With GGA-PBE, we obtain for the (11-20) facet of CdInAlO₄ (R3m, No. 160) (slab thickness = 8.4 Å) a surface energy of 0.76 J/m2.
With GGA-PBE, we obtain for the (010) facet of In₅GaAs₆ (Cm, No. 8) (slab thickness = 19.5 Å) a surface energy of 0.46 J/m2.
Calculations on the (111) facet of fluorite-type Al₂Cu (Fm-3m, No. 225) (slab thickness = 16.5 Å) with WC (remark: doubtful: it includes the strain energy of another functional's geometry) yield a surface energy of 1.38 J/m2.
Calculations on the (11-20) facet of ordered Ga₀.₂Al₀.₈P (R3m, No. 160) (slab thickness = 7.7 Å) with r2SCAN meta-GGA (remark: doubtful: it includes the strain energy of another functional's geometry) yield a surface energy of 1.01 J/m2.
With GGA-PBEsol, we obtain for the (001) facet of wolframite-type ScTaO₄ (P2/c, No. 13) (slab thickness = 5.2 Å) (remark: doubtful: it includes the strain energy of another functional's geometry) a surface energy of 1.38 J/m2.
With rSCAN, we obtain for the (11-20) facet of BeTiB (P-6m2, No. 187) (slab thickness = 9.8 Å) (remark: doubtful: it includes the strain energy of another functional's geometry) a surface energy of 3.40 J/m2.
Calculations on the (100) surface of Sr2HfTiO6 (I4/m) (11.2 Å film) with GGA-PBEsol yield a surface energy of 1.19 J/m2.
With PET-OMat-S (machine-learned potential), we obtain for the (0001) facet of MgCuO₃ (R-3, No. 148) (slab thickness = 13.7 Å) a surface energy of 0.73 J/m2.
Calculations on the (010) facet of Al₂GeSiO₇ (Cm, No. 8) (slab thickness = 3.9 Å) with PBE+D3(BJ) (remark: doubtful: it includes the strain energy of another functional's geometry) yield a surface energy of 2.31 J/m2.
Calculations on the (110) facet of ordered Hf₀.₅Ti₀.₅Si₂ (F222, No. 22) (slab thickness = 8.5 Å) with RPBE (remark: doubtful: it includes the strain energy of another functional's geometry) yield a surface energy of 2.03 J/m2.
With GGA-PBE, we obtain for the (010) surface of Ga3AlN4 (C2/m) (7.5 Å film) a surface energy of 2.00 J/m2.
Calculations on the (001) surface of LiBeAs (P4/nmm) (6.1 Å film) with MACE-MPA-0+D3(BJ) (machine-learned potential) yield a surface energy of 0.70 J/m2.
Calculations on the (11-20) surface of WSi3C4 (P3m1) (6.2 Å film) with r2SCAN+SOC (remark: doubtful: it includes the strain energy of another functional's geometry) yield a surface energy of 2.41 J/m2.
With PET-OMat-S (machine-learned potential), we obtain for the (100) facet of ordered NiGe₀.₅Si₀.₅ (Pmn2₁, No. 31) (slab thickness = 6.8 Å) a surface energy of 1.52 J/m2.
Calculations on the (010) facet of Pb₂O₃ (Cmcm, No. 63) (slab thickness = 22.2 Å) with MACE-MPA-0 (machine-learned potential) yield a surface energy of 0.28 J/m2.
With PET-OMAD-S+D3(BJ) (machine-learned potential), we obtain for the (001) facet of W₂MoSi₆ (C222, No. 21) (slab thickness = 13.2 Å) a surface energy of 2.81 J/m2.
With GGA-PBE, we obtain for the (001) facet of Al₂SiO₅ (Cmcm, No. 63) (slab thickness = 13.6 Å) (remark: doubtful: it includes the strain energy of another functional's geometry) a surface energy of 1.46 J/m2.
Calculations on the (010) facet of In₃Al₂P₂As₃ (Cm, No. 8) (slab thickness = 4.1 Å) with r2SCAN meta-GGA yield a surface energy of 0.59 J/m2.
Calculations on the (11-20) surface of LiInTe2 (P3m1) (6.8 Å film) with GGA-PBEsol yield a surface energy of 0.27 J/m2.
Measurements on Al (Fm-3m) find a mean surface energy of 0.98 J/m² (solid-vapor surface). Calculations on the (0001) facet of dhcp Al (slab thickness = 11.8 Å) with SCAN yield a surface energy of 0.95 J/m2.
Measurements on SiO2 (phase not stated) find a mean surface energy of 0.287 J/m² (surface free energy in vacuo). With GGA-PBE, we obtain for the (110) facet of orthorhombic tridymite (SiO₂) (C222₁, No. 20) (slab thickness = 13.2 Å) a surface energy of 1.75 J/m2.
Calculations on the (001) facet of B20 MnSi (P2₁3, No. 198) (slab thickness = 9.0 Å) with GGA-PBEsol yield a surface energy of 2.45 J/m2.
Calculations on the (0001) facet of Sm (P6₃/mmc, No. 194) (slab thickness = 6.1 Å) with SevenNet-l3i5 (machine-learned potential) yield a surface energy of 0.37 J/m2.
With GGA-PBE, we obtain for the (110) facet of Heusler Ni₂MnIn (slab thickness = 4.3 Å) a surface energy of 1.27 J/m2.